OH-terminated monoclinic HfO$_2$($\bar{1}$11) (2.3 terminal and 2.3 bridging OH nm⁻²), reaction BuSH → SBu* + H* (by S-H scission; BuSH = butanethiol), 1.31 nm² supercell
functional: r²SCAN+rVV10
length of the new H-O bond in the product: 1.06 Å
length of the new S-Hf bond in the product: 2.68 Å

model of the native oxide film on cobalt, wurtzite CoO(0001) with bridging OH at a surface density of 5.7 nm⁻², reaction C2H5O* → C2H4 + OH* at a full inhibitor layer of ethanol (bound by EtOH + OH* → C2H5O* + H2O; 5.7 per nm²), 1.40 nm² supercell
functional: r²SCAN+rVV10
remark: the reference surface relaxed to a lower form
length of the new H-O bond in the product: 0.96 Å